Ga2InAs3 (space group #156) | GGA-PBEsol | volume: 24.5 Å³/atom
Ba2FeSbO6 (space group #225) | PET-OMat-S (machine-learned potential) (remark: not the ground state) | volume: 13.8 Å³/atom